DFT results

Q: What does PBEsol ΔSCF on r²SCAN+rVV10 geometries give for a C atom (in C6H18N3Zr; bonded to 3 H and N; one of 6 alike) of the adsorbed product of the step O-H* + Zr(NMe2)4 → O-Zr(NMe2)3* + HNMe2 on hydroxylated β-Ga2O3(010), with 5.8 terminal OH and 5.8 bridging OH per nm² (coverage 0.73 per nm²) (remark: its lab check passed, but had no case like this; the product may have lower forms)?
A: The C 1s core-level binding energy (CLBE, from the surface's pre-adsorption vacuum level, aligned to one measured peak) is 290.11 eV.

Task: estimate the TASK result for Zn_Hf near the a-HfO₂/a-InGaZn₄O₇ interface (within a-HfO₂, 1.1 Å beyond interface 2, first shell of 6 O) (remark: one site in one model; involves a charge at which the stack's own anions bond to each other; not converged with the cell's size; the same calculation in HSE06 missed its lab check).
Answer: defect effective U parameter centered on charge state -1 0.07 eV

Q: What does r²SCAN+rVV10 give for the etch step (*Si)3Si(OH) + HCl(g) → (*Si)3SiCl + H2O(g) (HCl replacing OH) on OH/Si(111) at 1 ML coverage (one OH on every topmost Si) (1.15 nm² supercell) (remark: the saddle covers only a later part of the step)?
A: The ΔZPE‡ (relative to the adsorbed state) is 0.06 eV.

Q: What does PBEsol give for monoclinic HfO₂ (P21/c) in which lanthanum takes 6.25% of the metal sites by successively filling neighboring metal planes normal to the polar phase's c axis and is compensated by vacancies at 1.56% of the oxygen positions (σ = 0, Hf₃₀La₂O₆₃ supercell)?
A: The average clamped static dielectric constant is 18.8, the lowest principal static dielectric constant at constant strain is 15.7, the intermediate principal component of the static permittivity tensor (clamped) is 19.4 and the largest principal static dielectric constant at fixed strain is 21.2.

Q: What does transition-state theory on r²SCAN+rVV10 give for a single Pd adatom at a B step (with a triangular microfacet) of Cu(111) (remark: this method missed its lab check on barriers; the prefactor is assumed, and may be tenfold off; only a scale, as the barrier is under 3 kT)?
A: The exchange rate per path for step descent at 250 °C is 2e+11 s⁻¹ and the exchange rate per path for step descent at 400 °C is 3.3e+11 s⁻¹.

Q: What does r²SCAN+rVV10//rev-vdW-DF2 give for the reaction HCOOH* → HCO* + OH* on Ru(10-15) precovered with 2.4 Me-amd per nm² (1.69 nm² cell, Me-amd: N,N'-dimethylacetamidinate) (remark: not checked against measurements; an adsorbed state may be short-lived)?
A: The ΔEr (each adsorbed species calculated separately) is -1.40 eV.

Task: estimate the RPBE//rev-vdW-DF2 result for the splitting of adsorbed Ta(CH₃)₂(NH)Cl₂ into adsorbed Ta(CH₃)₂NCl₂ and one hydrogen adatom on the nitrogen-terminated (10-11) plane of epsilon-phase TaN (remark: this method puts whole depositions too far uphill).
Answer: ΔEr (each adsorbed species calculated separately) -0.92 eV

Task: estimate the r²SCAN ΔSCF on r²SCAN+rVV10 geometries result for a W atom (bonded to 4 N, and to O of the surface) of intact adsorbed W(NtBu)2(NMe2)2 on amorphous Al₂O₃ with 7.2 OH groups/nm² (adsorbed at a surface density of 0.45 × 10¹⁴ per cm²) (remark: not checked against measurements; one small patch, and a learned potential made the glass; the surface is metastable, as it has a lower form; at best metastable, as a reacted form is lower; less sure for a transition metal in a compound).
Answer: core-level W 4f7/2 binding-energy shift (relative to W bonded to 4 N in gaseous W(NtBu)2(NMe2)2) 0.49 eV, initial-state part of the W 4f7/2 shift (relative to W bonded to 4 N in gaseous W(NtBu)2(NMe2)2) 1.14 eV and final-state (screening) part of the W 4f7/2 shift (relative to W bonded to 4 N in gaseous W(NtBu)2(NMe2)2) -0.65 eV

Task: estimate the ωB97M-V/SMD//B3LYP-D4 with 12 explicit outer waters result for [Ru(C₂H₇NO)₂(H₂O)₂]2+ in water (octahedral, singlet, ligand bound by 2 alcohol OH and 2 amine N, protonated at coordinated alcohol O ×2; ligand, in any protonation state: ethanolamine).
Answer: sum of IAO charges on the outer-shell water molecules 0.37 e

Task: estimate the r²SCAN ΔSCF result for the point defect Pt(C) in cubic diamond (C) (charge +2, atom: C with 3 C at 1.50 to 1.51 Å and 1 Pt at 1.85 Å, 1.9 Å from the defect) (remark: such values missed their lab check; one k-point can split like atoms by about 0.3 eV).
Answer: initial-state contribution to the C 1s core-level shift relative to the perfect crystal 2.26 eV

Q: What does one-shot HSE06 on r²SCAN+rVV10 orbitals and geometries give for the 7-cation-layer free-standing (0001) slab of hexagonal wurtzite GaN (P63mc) (2×2 cell of 35 Å², terminated by 3 OH⁻ (positive face) and 3 H⁺ (negative face), with 1 Ga replaced by Al in the surface cation layer at the negative face) (remark: not checked against measurements; sensitive to the arrangement of H; the k-mesh can miss a band edge)?
A: The IE (positive polar face) is 5.69 eV, the ionization energy of the negative polar surface is 4.63 eV, the electron affinity of the positive polar surface is 2.61 eV, the P− surface electron affinity is 1.55 eV and the theoretical band gap Eg (counting any surface states) is 3.1 eV.

Task: estimate the r²SCAN+rVV10 result for the band of the bend of OH bonded to two Hf (mixed with the antisymmetric Hf-O stretch of O bonded to two Hf; the 4th highest in wavenumber of 5 such; one mode per cell) at the reacting site before the step O-HfCl3* + H2O → O-HfCl2(OH)* + HCl (earlier: HfCl4 binds at O-H and loses Cl as HCl) on amorphous HfO2 with 6.7 OH per nm² (1.2 nm² cell) (remark: such values missed their lab check in r2SCAN+rVV10; one small patch, and a learned potential made the glass).
Answer: wave number (harmonic) 813 cm^-1

Task: estimate the transition-state theory with Eckart tunneling on r²SCAN-D4//ωB97X-D3(BJ) result for the gas-phase abstraction Ti(CH3)2Cp2 + NH2 → Ti(CH2)(CH3)Cp2 + NH3 (remark: not checked against measurements).
Answer: log₁₀ of the rate coefficient in cm³ molecule⁻¹ s⁻¹ at 100 °C in the high-pressure limit -12.8, log₁₀ of the rate coefficient in cm³ molecule⁻¹ s⁻¹ at 200 °C in the high-pressure limit -12.8, log₁₀ of the rate coefficient in cm³ molecule⁻¹ s⁻¹ at 300 °C in the high-pressure limit -12.8 and log₁₀ of the rate coefficient in cm³ molecule⁻¹ s⁻¹ at 400 °C in the high-pressure limit -12.8

Task: estimate the rev-vdW-DF2 result for the AlH(CH₃) adsorbate on the Al termination of θ-CuAl₂(001) with an existing iodine adlayer of 6.8 atoms nm⁻² (1.46 nm² surface supercell) (remark: this method missed its lab check on clean surfaces; the surface itself rearranges; it binds differently on the clean surface).
Answer: coverage-induced change in adsorption energy from the clean surface (positive if weaker) -0.33 eV

Task: estimate the optB88-vdW on rev-vdW-DF2 geometries result for an ordered monolayer of the phosphonic acid C11H25O4P (R-PO(OH)2 → RPO3H* + ½ H2, R = 11-hydroxyundecyl) on clean Ir(111) (remark: this kind of calculation missed its lab check).
Answer: packing density with the lowest energy per molecule among 3.93, 4.49 and 5.24 3.93 molecules/nm²

Task: estimate the ωB97M-V//ωB97X-D3(BJ) result for the gas-phase ion-pair formation e⁻ + CrO2(NMe2)2 → CrO(NMe2)2⁺ + O⁻ + e⁻ (remark: not checked against measurements; the double hybrid and the other functionals disagree; spin-contaminated).
Answer: thermochemical threshold Eth(0 K) 10.16 eV

Task: estimate the HISS + transition-state theory with a kT/h prefactor result for oxygen vacancy near the a-La₂O₃/a-SiO₂ interface (6.1 Å into the amorphous La2O3 from interface 1, total charge +2, reaction: H in the O vacancy + H on a nearby anion → the vacancy + H2) (remark: one path at one site in one model; not checked against measurements).
Answer: log10 of the ZPE-corrected forward rate constant in s⁻¹ at 125 °C -3.9 and log10 of the ZPE-corrected forward rate constant in s⁻¹ at 400 °C 3.2

Task: estimate the HSE06 result for substitutional B on the C sublattice with added H, close to the interface of SiO₂ on 4H-SiC(11-20) (2.2 Å from interface 1, 4H-SiC side) (remark: one site in one model; the passivant doesn't stay bonded at the defect; its depth differs with its charge).
Answer: net spin polarization N↑ − N↓ in charge state +4 0.00 μB

Q: What does HISS give for the point defect As(Zr) in m-ZrO₂ (total spin moment of 1 μB in the -2 charge state and 0 μB in the -3 charge state) (remark: one charge is never the lowest (negative U); the same atoms are lower as another defect; a lower electronic state was found; such values missed their lab check)?
A: The Franck–Condon energy EFC in final charge state -2, from the ground-state geometry of initial charge state -3 is 1.28 eV, the Huang–Rhys factor in charge state -2, starting from the geometry of charge state -3 is 39, the effective mode energy in charge state -2, one-dimensional -2/-3 configuration coordinate is 28 meV, the Franck–Condon energy EFC in final charge state -3, from the ground-state geometry of initial charge state -2 is 1.20 eV, the Huang–Rhys factor in charge state -3, starting from the geometry of charge state -2 is 33 and the effective mode energy in charge state -3, one-dimensional -2/-3 configuration coordinate is 32 meV.

Task: estimate the r2SCAN result for the point defect Mn(Si) in orthorhombic Ni₂Si [No. 62] (chemical potentials bounded by the elemental phases or spontaneous vacancy formation, competing compounds not considered) (remark: not checked against measurements).
Answer: Mn impurity formation energy in the Ni-rich limit, referenced to bulk Mn -0.49 eV and Mn impurity formation energy in the Si-rich limit, referenced to bulk Mn 1.10 eV

Q: What does r2SCAN give for Ta diffusing by the vacancy mechanism in tetragonal NbAl₃ [No. 139] (replacing aluminum, with an aluminum-site vacancy as its partner)?
A: The Bader charge on Ta in the most stable configuration is -0.14 e, the magnetic moment of Ta in the lowest-energy state is 0 μB, the defect relaxation volume in the ground state is 2.4 Å^3, the nearest tantalum-niobium separation in the lowest-energy state is 2.75 Å and the nearest tantalum-aluminum separation in the lowest-energy state is 2.83 Å.

Q: What does optB86b-vdW on r²SCAN geometries give for Cr diffusing by the vacancy mechanism in cubic RuAl [No. 221] (replacing ruthenium, with a ruthenium-site vacancy as its partner) (remark: not checked against measurements)?
A: The solute–vacancy binding energy (positive = attractive) is 0.05 eV.

Q: What does r2SCAN give for a Ga atom (bonded to 4 O; 3.81 Å from the defect) at an O vacancy (charge 0; the missing O was bonded to 2 Ga and 1 Zn; nearest metals Ga at 1.6 Å, Ga at 1.6 Å, Zn at 2.3 Å, Ga at 2.9 Å and Ga at 3.2 Å) in amorphous Ga-Zn oxide (Ga:Zn = 5:1) (remark: not checked against measurements; a learned potential made the glass; with the core hole its sign may differ)?
A: The initial-state ΔBE(Ga 1s) vs. the Ga mean in the defect-free film is 0.28 eV and the initial-state Ga 1s core-level binding energy shift relative to the same atom in the defect-free structure is 0.10 eV.

Q: What does r2SCAN give for cleavage along a (100) plane doped with Ru at Mo sites in cubic Mo [No. 229] (2.52 Ru atoms/nm² (1 per 4 primitive surface cells), charge-neutral supercell, cleaved between atomic layers 1.58 Å apart) (remark: not checked against measurements; r2SCAN probably overstates the clean faces' magnetism)?
A: The relaxed work of separation W_sep (both surfaces combined) is 6.32 J/m^2.